Simulation summary

With LDA on r2SCAN+rVV10 geometries, we obtain for a substrate-free ZrO2 film 6 cation layers thick, cut parallel to the (001) plane of the monoclinic P21/c crystal (2×1 cell, bare, doped with 2 Sm for Zr and 1 O vacancy per 54 Å² cell, dopants in the outermost cation layer) (remark: not checked against measurements) an E_sol, Sm from bixbyite Sm2O3, monoclinic ZrO2 given off of -0.409 eV per Sm and a vacuum-level offset of the doped film minus that of the undoped film (dopant-side face relative to the opposite face) of -1.28 eV. Calculations on a freestanding (001)-oriented HfO2 thin film 6 cation layers thick, cut from the ferroelectric orthorhombic Pca2_1 phase (polar axis c, 1×2 cell, with 2 × (OH⁻ added on the positive face and H⁺ added on the negative face), doped with 2 Sm for Hf and 1 O vacancy per 52 Å² cell, dopants in the outermost cation layer at the polarization's negative face) with one-shot HSE06 on r2SCAN+rVV10 orbitals and geometries (remark: not checked against measurements) yield an E_sol, Sm from bixbyite Sm2O3, monoclinic HfO2 given off of -0.545 eV per Sm. With PBEsol on r2SCAN+rVV10 geometries, we obtain for a substrate-free Hf0.5Zr0.5O2 film 6 cation layers thick, cut parallel to the (-111) plane of the monoclinic P21/c crystal (Hf and Zr in alternate planes, bare, doped with 2 Sm for Hf and 1 O vacancy per 44 Å² cell, dopants in the outermost cation layer) (remark: not checked against measurements) an E_sol, Sm from bixbyite Sm2O3, monoclinic HfO2 given off of -0.443 eV per Sm and a vacuum-level offset of the doped film minus that of the undoped film (dopant-side face relative to the opposite face) of -1.21 eV.